Computed values

| Formula | System | Theory | Remark | Reaction energy before product desorption, relative to the separated reactants [eV] | net reaction energy with reactants and products at infinite separation [eV] | Desorption energy E_des of the gas-phase product [eV] |
|---|---|---|---|---|---|---|
| a-HfO2 slab with 6.7 surface OH per nm² | reaction C2H5S* + H2O → EtSH + OH* at a full inhibitor layer of ethanethiol (bound by EtSH + OH* → C2H5S* + H2O; 3.3 per nm²), 1.19 nm² supercell | optB88-vdW//r2SCAN+rVV10 | r2SCAN+rVV10 missed its lab check on layers' densities and losses; one patch of a glass that a learned potential made; the reference surface relaxed to a lower form | -0.66 | 0.10 | 0.76 |